DFT results

With DFT-r2SCAN, we obtain for a neutral zinc vacancy (V_Zn) (site 1 of 3) in orthorhombic Y2Au4Zn5 (Fmmm) (simulation box of 33 atoms) a mean outward shift of the defect site's first shell of neighbours of -0.064 Å and a largest shift of a host atom of 0.082 Å.
With DFT-r2SCAN, we obtain for a neutral silver vacancy (V_Ag) in tetragonal Mg2AuAg (P4/mmm) (simulation box of 32 atoms) a mean outward shift of the defect site's first shell of neighbours of -0.057 Å and a largest shift of a host atom of 0.057 Å.
Calculations on neutral ruthenium on the antimony site (Ru_Sb) in monoclinic Mg2RuCoSb2 (C2/c) (simulation box of 24 atoms) with DFT-PBEsol yield a mean outward shift of the defect site's first shell of neighbours of -0.103 Å and a largest shift of a host atom of 0.436 Å.
Calculations on a neutral chlorine vacancy (V_Cl) in cubic cesium sodium bismuth chloride (Fm-3m) (simulation box of 30 atoms) with DFT-r2SCAN yield a mean outward shift of the defect site's first shell of neighbours of -0.123 Å and a largest shift of a host atom of 0.381 Å.
With DFT-r2SCAN, we obtain for a neutral silicon vacancy (V_Si) in orthorhombic titanium monosilicide (Cmcm) (simulation box of 24 atoms) a mean outward shift of the defect site's first shell of neighbours of -0.011 Å and a largest shift of a host atom of 0.149 Å.
Calculations on a neutral sulfur vacancy (V_S) in tetragonal Al2SSe2 (I41md) (simulation box of 30 atoms) with DFT-r2SCAN yield a mean outward shift of the defect site's first shell of neighbours of -0.177 Å and a largest shift of a host atom of 0.194 Å.
Calculations on neutral antimony on the germanium site (Sb_Ge) in tetragonal Ti5Ge2Sb (I4/mcm) (simulation box of 32 atoms) with DFT-r2SCAN yield a mean outward shift of the defect site's first shell of neighbours of 0.083 Å and a largest shift of a host atom of 0.153 Å.
With DFT-r2SCAN, we obtain for neutral antimony on the phosphorus site (Sb_P) in monoclinic Sc6AsP2Sb3 (C2/m) (simulation box of 36 atoms) a mean outward shift of the defect site's first shell of neighbours of 0.145 Å and a largest shift of a host atom of 0.161 Å.
Calculations on a neutral Te vacancy (6-fold site) in La4Te7 (Cmm2) (33-atom cell) with DFT-r2SCAN yield a mean outward shift of the defect site's first shell of neighbours of -0.010 Å and a largest shift of a host atom of 0.342 Å.
With DFT-r2SCAN, we obtain for a neutral cadmium vacancy (V_Cd) (next to 2 S and 2 Te) in tetragonal Cd4S3Te (P-4m2) (simulation box of 32 atoms) a mean outward shift of the defect site's first shell of neighbours of -0.224 Å and a largest shift of a host atom of 0.332 Å.
With DFT-r2SCAN, we obtain for a neutral tellurium vacancy (V_Te) in rhombohedral KScSeTe (R3m) (simulation box of 28 atoms) a mean outward shift of the defect site's first shell of neighbours of 0.160 Å and a largest shift of a host atom of 0.161 Å.
Calculations on a neutral gallium vacancy (V_Ga) (site 3 of 4) in monoclinic La2AgGa10 (C2/m) (simulation box of 26 atoms) with DFT-r2SCAN yield a mean outward shift of the defect site's first shell of neighbours of -0.338 Å and a largest shift of a host atom of 0.421 Å.
With DFT-r2SCAN, we obtain for a neutral germanium vacancy (V_Ge) (next to 1 Ge, 2 Si and 1 Sn) in monoclinic Si5Ge4Sn (Cm) (simulation box of 30 atoms) a mean outward shift of the defect site's first shell of neighbours of -0.496 Å and a largest shift of a host atom of 1.952 Å.
With DFT-HSE06, we obtain for a neutral Se vacancy (next to 3 Cd and 1 Pb) in PbCd3Se3Te (Pmm2) (32-atom cell) a mean outward shift of the defect site's first shell of neighbours of -0.464 Å and a largest shift of a host atom of 0.835 Å.
Calculations on neutral iridium on the gallium site (Ir_Ga) in tetragonal Zr4IrGa (P4/mcc) (simulation box of 24 atoms) with DFT-r2SCAN yield a mean outward shift of the defect site's first shell of neighbours of -0.027 Å and a largest shift of a host atom of 0.035 Å.
Calculations on neutral sulfur on the tellurium site (S_Te) (site 2 of 3) in trigonal In8Te3Se4S (P3m1) (simulation box of 48 atoms) with r²SCAN+D3(BJ) yield a mean outward shift of the defect site's first shell of neighbours of -0.137 Å and a largest shift of a host atom of 0.137 Å.
With DFT-r2SCAN, we obtain for a neutral Ni-on-Ti antisite in Ti2Ni3Cu3 (R32) (32-atom cell) a mean outward shift of the defect site's first shell of neighbours of -0.055 Å and a largest shift of a host atom of 0.215 Å.
With DFT-PBEsol, we obtain for a neutral sulfur vacancy (V_S) (site 1 of 4) in monoclinic SnGe4S4Te (Cm) (simulation box of 30 atoms) a mean outward shift of the defect site's first shell of neighbours of -0.068 Å and a largest shift of a host atom of 0.351 Å.
Calculations on a neutral oxygen vacancy (V_O) (site 1 of 3) in monoclinic BaRuCoO5 (C2/c) (simulation box of 32 atoms) with DFT-r2SCAN (remark: doubtful) yield a mean outward shift of the defect site's first shell of neighbours of 0.076 Å and a largest shift of a host atom of 0.903 Å.
With DFT-r2SCAN, we obtain for a neutral silicon vacancy (V_Si) (site 1 of 2) in hexagonal magnesium silicide (P-62m) (simulation box of 54 atoms) a mean outward shift of the defect site's first shell of neighbours of -0.031 Å and a largest shift of a host atom of 0.157 Å.
Calculations on a neutral silicon vacancy (V_Si) in tetragonal triiron silicide (P4/mmm) (simulation box of 32 atoms) with DFT-PBEsol yield a mean outward shift of the defect site's first shell of neighbours of -0.021 Å and a largest shift of a host atom of 0.038 Å.
Calculations on a neutral tellurium vacancy (V_Te) (next to 3 Zr) in rhombohedral Zr3TaTe8 (R-3m) (simulation box of 24 atoms) with r²SCAN+D3(BJ) yield a mean outward shift of the defect site's first shell of neighbours of -0.002 Å and a largest shift of a host atom of 0.047 Å.
With DFT-PBEsol, we obtain for neutral platinum on the nickel site (Pt_Ni) (site 5 of 5) in monoclinic Fe3PtNi8 (P2/m) (simulation box of 24 atoms) a mean outward shift of the defect site's first shell of neighbours of 0.044 Å and a largest shift of a host atom of 0.059 Å.
With DFT-HSE06, we obtain for a neutral germanium vacancy (V_Ge) in monoclinic barium orthogermanate (P21/m) (simulation box of 28 atoms) a mean outward shift of the defect site's first shell of neighbours of -0.324 Å and a largest shift of a host atom of 1.584 Å.